DFT results

## C6H6O5S (P21/c)
r2SCAN+rVV10 results
Bader partial charge averaged over C sites: 0.49 e
Bader partial charge averaged over H sites: 0.32 e
Bader partial charge averaged over O sites: -1.25 e
Bader partial charge averaged over S sites: 1.43 e

## YCu3Pd4O12 (Im-3)
HSE06 results
magnitude of the largest Cu magnetic moment within atomic spheres: 0.70 μB
magnitude of the largest Pd magnetic moment within atomic spheres: 0.23 μB

## ThPoS (Pnma)
r2SCAN+rVV10 results
electron mass parallel to the b-axis: 0.76 m_e
me*[100]: 0.96 m_e
electron effective mass along [001]: 0.99 m_e

## Sr3Pt4Sb4 (Immm)
r2SCAN+rVV10 results
cell volume per atom: 25.1 Å3/atom

## tau-boride Ni21Sn2B6
r2SCAN results
shear modulus of elasticity: 86.7 GPa
Young modulus: 232 GPa
Poisson's ratio: 0.34
calculated density: 8.84 g/cm3
bulk modulus of elasticity: 236 GPa
Ranganathan–Ostoja-Starzewski anisotropy index: 0.05

## La2RhIn (Cmcm)
r2SCAN results
unscreened free-electron (Drude) plasma energy: 3.24 eV
unscreened plasma energy (minimum over polarisation directions): 1.88 eV
lowest volume plasmon energy Ep: 11.54 eV
solar absorptance of an opaque sample: 46 %
light transmittance τv of a 10 nm layer: 30 %
hyperbolic spectral bandwidth Δ(ħω): 0.00 eV

## Pd4Cu5Au2 (C2/m)
r2SCAN results
ε2 at 0.5 eV excluding the intraband (Drude) term: 37
ε2 at 0.75 eV excluding the intraband (Drude) term: 31
ε2 at 1 eV excluding the intraband (Drude) term: 30
ε2 at 1.25 eV excluding the intraband (Drude) term: 27
ε2 at 1.5 eV excluding the intraband (Drude) term: 23
ε2 at 2 eV excluding the intraband (Drude) term: 16

## CaTiF6 (R-3)
r2SCAN results
calculated minimum direct energy gap: 5.48 eV

## Ba2YbInSe5 (Cmc21)
r2SCAN+rVV10 results
DOS at the Fermi level: 0.17 per eV per atom

## CoU2S5 (C2/c)
r2SCAN results
DOS at the Fermi level: 0.17 per eV per atom

## TaNb5 (Cmmm)
r2SCAN results
PDOS(EF) of tantalum 5d orbitals per eV per atom of Ta: 1.20
PDOS(EF) of niobium 4d orbitals per eV per atom of Nb: 1.21

## Ag7Te (Fm-3m)
r2SCAN results
σ_abs/V for a small spherical nanoparticle in water at λ = 400–700 nm: 23 μm²/μm³
σ_abs/V for a small spherical nanoparticle in water at λ = 700–1350 nm: 2.6 μm²/μm³

## C5H9N3 (P21/c)
r2SCAN + spin-orbit coupling results
spin splitting ΔEVB: 0.00 meV
k-linear spin-splitting coefficient of the valence band: 0.00 eV Å
spin splitting ΔCB: 0.00 meV
conduction-band spin-splitting coefficient α: 0.00 eV Å

## Pd2Cu6Ge (C2/m)
r2SCAN results
PDOS(EF) of palladium 4d orbitals per eV per atom of Pd: 0.28
PDOS(EF) of copper 3d orbitals per eV per atom of Cu: 0.094
PDOS(EF) of germanium 4s orbitals per eV per atom of Ge: 0.070
PDOS(EF) of germanium 4p orbitals per eV per atom of Ge: 0.53

## Ag3RhCl6 (P21/c)
r2SCAN results
electron mass parallel to the b-axis: 1.3 m_e
me* at 8° from the (100) plane normal: 2.0 m_e
effective mass of electrons at an angle of 8° to the crystallographic c axis: 4.0 m_e

## BiOF (Pnma)
r2SCAN results
Eg (r2SCAN, no SOC): 3.67 eV
observed: BiOF (P4/nmm): band gap = 3.64 eV